Compound & Space group & Case & Theory & IP [eV] & observed \\
\hline
trigonal ordered In0.5Ga0.5Sb(11-20) surface & P3m1 & thickness t = 4.5 Å & PBEsol & 5.07 & - \\
brookite (TiO2) & - & (010) facet, thickness t = 13.9 Å & PBE & 7.74 & TiO2 (anatase, I41/amd): ionisation energy = 7.3 eV (valence band maximum relative to vacuum) \\